At the LDA level, Sc at the Ca position (next to 4 Ag and 4 Zn) in Ca₃Ag₂Zn in P4/mmm (1-in-12 replacement) (remark: doubtful: it includes the strain energy of another functional's geometry) shows a substitution energy of -0.2 eV. At the r2SCAN level, Mn₄FePtNi₄ in P4/m shows a second-order elastic constant C13 of 115.9 GPa, a second-order elastic constant C33 of 230.4 GPa, a second-order elastic constant C44 of 100.5 GPa, a highest spin magnetic moment among all atomic sites of 3.881 Bohr magnetons, a Poisson's ratio from the Hill-averaged bulk and shear moduli of 0.296 and a longitudinal wave velocity of the polycrystalline aggregate of 5.352 km/s.